Calculated properties

Within r²SCAN, SnO2 (space group P42/mnm) with 3.12% of the Sn atoms replaced by Ce (8.6×10²⁰ cm⁻³) (periodic array of neutral dopants, at the undoped r2SCAN lattice, no spin-orbit coupling) (remark: not checked against measurements) is found to have a mean energy of the Ce f level in the conduction band (above the valence band edge) of 2.78 eV, a bottom of the Ce f level in the conduction band (above the valence band edge) of 2.38 eV, a top of the Ce f level in the conduction band (above the valence band edge) of 3.26 eV, a filling of the Ce f level in the conduction band of 0.0 % and a share on Ce of the Ce f level in the conduction band of 91 %.